Computed values

diffusion of In along the coincidence interface between Cu(111) and Ti-terminated TiN(111), 4:3 coincidence cell, rotation angle 30°, TiN strained by -2.4% and -2.4% | r2SCAN (remark: this method missed its lab check; an idealized interface) | energy of the substitutional In above the most stable state of In there 0.00 eV | energy of the pair of substitutional In and a vacancy on Cu sites above the most stable state of In there 0.45 eV